Calculated properties

When trigonal ordered CoNi3Si1.5Ge0.5 (space group P3m1, #156) (at 5 GPa) is calculated with PBEsol, the ΔV/V_0 is -2.102 %.